At the r2SCAN level, InSbO3 in #160 (at 1.5 GPa) shows a lattice parameter a of 5.941 angstrom, a c-axis length of 7.603 angstrom, a density of 6.100 g cm⁻³ and an average distance from each atom to its closest neighbor of 2.014 angstrom.
According to LDA, Nb2MoAlC2 in P63mc has an electronic density of states near the Fermi level (within about 0.4 eV) of 0.392 states/eV per atom.
According to LDA, CaMg5N2Bi2 in #139 has a ΔH_f of -0.78 eV atom⁻¹.
According to HISS, Na2HgSiTe4 in #121 has a calculated band gap of 1.38 eV.
According to PBEsol, TaWCN in #6 has an elastic Debye temperature θ_D of 628.5 K.
According to PBEsol, ScTe in P63/mmc has a lowest optical phonon frequency at Γ (imaginary shown as negative) of 77.11 cm⁻¹.
At the SG4 level, Ag2HgGeSe2Te2 in #42 (remark: without LO-TO splitting) shows a highest phonon wavenumber at q = 0 (without LO–TO splitting) of 240 cm⁻¹.
According to LDA, RbRhO2 in #166 (remark: doubtful) has a hole eff. mass (directional harmonic avg.) of 8.855 m₀.